We ran HSE06 on Ga<sub>2</sub>Ge<sub>3</sub>O<sub>9</sub> (space group Cm) and found that its theoretical E<sub>g</sub> is 3.70 eV.
We ran r2SCAN on Nb<sub>8</sub>MoC<sub>9</sub> (space group I4/mmm) and found that its magnetic moment per atom is 0.00 Bohr magnetons per atom.
We ran r2SCAN+rVV10 on Ba<sub>4</sub>AgHgSnSb (space group P4/mmm) and found that its volumetric mass density is 6.34 g/cm³, its energy of cohesion is 3.19 eV/atom and its D(E<sub>F</sub>) is 0.023 per eV per atom.
We ran r2SCAN on Y<sub>4</sub>GaSe<sub>3</sub> (space group I4/mmm) and found that its bulk modulus is 75 GPa.
When α-germanium monotelluride (space group R3m) (temperature: 300) is calculated with Boltzmann equation in PET-MAD, on a structure that the potential relaxed and DFT didn't, the orientationally averaged κ<sub>ph</sub> at T = 300 K from the BTE with MLIP force constants is 4.20 W/m-K, the largest principal value of the lattice thermal conductivity tensor at 300 K (machine learning interatomic potential, phonon BTE) is 4.96 W/m-K, the lowest principal lattice thermal conductivity (LTC) at 300 K from a phonon BTE calculation with a machine learning potential (MLP) is 2.69 W/m-K, the κ<sub>ph</sub> anisotropy ratio (max/min, 300 K, MLFF + BTE) is 1.84, the average lattice thermal conductivity without isotope scattering at 300 K from the Boltzmann transport equation with a machine-learned interatomic potential is 4.33 W/m-K and the mode-averaged relative phonon linewidth ⟨Γ/ω⟩ (MLFF + BTE, 300 K) is 1.40 %. In the lab, it shows a thermal conductivity of 8 W/(m K) (rhombohedral, 300 K, total, p-type with high carrier concentration).
When CuAlSi<sub>2</sub>As<sub>4</sub> (space group I-4) (temperature: 300) is calculated with r2SCAN, the lattice thermal conductivity along the most conductive direction at 300 K (BTE, r2SCAN) is 32.52 W/m-K, the average LTC at 300 K excluding isotope scattering, from r2SCAN Boltzmann transport calculations is 32.21 W/m-K, the r2SCAN BTE 4ph share of heat-carrying phonon scattering at T = 300 K is 11.2 %, the phonon mean-free-path at a normalised accumulated thermal conductivity of 0.5 at 300 K (Peierls–Boltzmann equation, r²SCAN) is 370.4 nm, the κ<sub>L</sub> along a at 300 K (BTE, r2SCAN) is 32.52 W/m-K and the b-axis lattice thermal conductivity at 300 K from the Boltzmann transport equation with r2SCAN is 32.52 W/m-K.
We ran r2SCAN on a (102)-oriented GdYH<sub>2</sub>O<sub>2</sub> surface (space group I-42d) and found that its surface energy per unit area is 1.08 J m⁻².
We ran r2SCAN+rVV10 on Ca2(O2)F2 (space group P21/m) and found that its magnetic moment per atom is 0.00 Bohr magnetons per atom.
When a (100)-oriented Sr<sub>3</sub>GeN<sub>2</sub> surface (space group P4/mbm) is calculated with r2SCAN, the WF is 2.07 eV.
We ran a learned potential, on a structure that the potential relaxed and DFT didn't on BeIn<sub>4</sub>ON<sub>4</sub> (space group Cmc2<sub>1</sub>) and found that its V<sub>MLIP</sub> (MLIP-relaxed geometry, not DFT-relaxed) is 13.88 Å³/atom, its MLIP formation energy (MLIP-relaxed structure, no DFT relaxation) is -0.494 eV/atom and its MLP-predicted formation energy with respect to competing phases for a structure relaxed by the MLP only, without DFT is 164 meV/atom.
When MnCo<sub>4</sub> (space group R-3m) is calculated with r2SCAN, the magnetic moment per atom is 2.20 Bohr magnetons per atom.
When NaLi<sub>2</sub>Ba<sub>4</sub>AgB<sub>4</sub>S<sub>12</sub> (space group Pc) is calculated with HSE06, the theoretical min. direct gap is 3.52 eV, the volumetric mass density is 3.22 g/cm³ and the energy above the lowest-energy combination of other phases is 27 meV/atom.
When magnesium ditelluride (space group Pnnm) is calculated with HSE06, the theoretical min. direct gap is 1.43 eV.
We ran r2SCAN+rVV10 on Rb₂BaGeTe₄ (space group P1) and found that its volumetric mass density is 4.68 g/cm³, its energy above the lowest-energy combination of other phases is 11 meV/atom and its energy of cohesion is 3.35 eV/atom.
When PtSnO<sub>4</sub> (space group Cmmm) is calculated with r2SCAN, the volumetric mass density is 9.09 g/cm³ and the energy of cohesion is 4.60 eV/atom.
When MgNi<sub>2</sub>Pb (space group Fm-3m) is calculated with a learned potential, Reuss's bound at 300 K, on a structure that the potential relaxed and DFT didn't, the Reuss-averaged bulk modulus B<sub>R</sub> at 300 K (ML potential) is 97.4 GPa.
When GaAlO<sub>3</sub> (space group P6<sub>3</sub>/mmc) (temperature: 300, grain: 20) is calculated with r2SCAN, the κ<sub>L</sub>,c(300 K) from DFT (r2SCAN) + phonon BTE is 11.97 W/m-K.
We ran r2SCAN+rVV10 on the (101) surface of SnSb2 (space group P4/mmm) and found that its WF is 4.28 eV.
We ran r2SCANh on LiNbWO<sub>6</sub> (space group R3) and found that its static dielectric constant κ is 18.1.
We ran HSE06 on Be<sub>2</sub>BPN<sub>4</sub> (space group Pmn2<sub>1</sub>) and found that its theoretical E<sub>g</sub> is 6.11 eV.
When VP<sub>2</sub>O<sub>7</sub> (space group Fdd2) is calculated with r2SCAN+U (remark: without scattering by spins), the a-axis lattice thermal conductivity κ<sub>lat</sub> at 600 K (r2SCAN+U, phonon BTE) is 1.64 W/m-K, the b-axis κ<sub>L</sub> at 600 K from the phonon BTE with r2SCAN+U is 1.83 W/m-K, the κ<sub>L</sub> along c at 600 K (r2SCAN+U, phonon BTE) is 1.81 W/m-K, the lattice thermal conductivity along the most conductive direction at 600 K (BTE, r2SCAN+U) is 1.83 W/m-K and the average lattice thermal conductivity of the isotopically pure crystal at 600 K (BTE, r2SCAN+U) is 1.76 W/m-K.
We ran r2SCAN on Li<sub>3</sub>Mg<sub>3</sub>Pd<sub>3</sub>Si<sub>2</sub>P (space group Imm2) and found that its ΔH<sub>f</sub> is -0.54 eV/atom.
We ran HSE06 on Mg4HfN4 (space group P-3m1) and found that its theoretical E<sub>g</sub> is 0.00 eV.
We ran r2SCAN on WSi2 (space group C222) and found that its ΔH<sub>f</sub> is -0.29 eV/atom. In the lab, WSi2 (I4/mmm) shows a formation enthalpy of -91.8 kJ/mol.
We ran HSE06 on InGaP<sub>2</sub> (space group F-43m) and found that its theoretical E<sub>g</sub> is 1.48 eV. When InGaP2 (phase not stated) is measured, the band gap is 1.83 eV (p-type).
When HfGeBr4Cl2 (space group P1) is calculated with Meep, on r2SCAN with the gap of HSE06, the wire-grid polarizer extinction ratio at 193 nm is 31.6 dB and the wire-grid transmittance T at λ = 193 nm is 30 %.
We ran an independent-particle absorption spectrum (r2SCAN, shifted to HSE06's gap) on potassium pentaselenide (space group C2/m) (gap: HSE06, wavelength: 589, thickness: 100) and found that its theoretical absorption onset offset E<sub>onset</sub> − E<sub>g</sub> is 0.32 eV, its refractive index at 589 nm is 4.12 and its refractive-index anisotropy at 589 nm is 0.951.
When a (101)-oriented NaZrSe<sub>2</sub> surface (space group I4<sub>1</sub>/amd) is calculated with r2SCAN, the surface energy per unit area is 0.38 J m⁻².
We ran r2SCAN on yttrium niobate (space group P2/c) and found that its bulk modulus is 162 GPa.
We ran r2SCAN+rVV10 on carbon dioxide (space group Pa-3) and found that its volumetric mass density is 1.81 g/cm³, its energy above the lowest-energy combination of other phases is -217 meV/atom and its energy of cohesion is 5.85 eV/atom. In experiments on it, the density is 1560 kg/m³ (dry ice).
We ran r2SCAN on gallium vanadate (space group Cmcm) and found that its optical dielectric constant calculated with r2SCAN is 4.14.
When Cs<sub>5</sub>SiBiAs<sub>2</sub> (space group Pnma) (temperature: 300) is calculated with Boltzmann equation in r2SCAN, the Tr(κ<sub>L</sub>)/3 (r2SCAN, T = 300 K) is 0.26 W/m-K, the minimum principal component of κ<sub>ph</sub>(300 K) from the BTE at the r²SCAN level is 0.22 W/m-K, the max/min LTC anisotropy at 300 K (DFT-r2SCAN + BTE) is 1.41, the mean relative phonon linewidth at 300 K (BTE, r2SCAN) is 5.19 % and the Wigner coherence term as a fraction of the total lattice thermal conductivity at 300 K (r2SCAN, Boltzmann transport) is 42.30 %.